Computed values

| compound | space group | theory | density [g/cm³] | energy above competing phases [meV/atom] | cohesive energy [eV/atom] |
|---|---|---|---|---|---|
| SrCa₂H₄Te | P3m1, no. 156 | DFT (r2SCAN) | 3.19 | 210 | 3.00 |